Simulation summary

Formula & Space group & System & Theory & Vacuum work function [eV] \\
\hline
Ta3Ga2 & P4/mbm & (100) surface & DFT (r2SCAN) & 4.06 \\
Sc2TaN3(101) surface & Pnma & - & DFT (r2SCAN) & 1.80 \\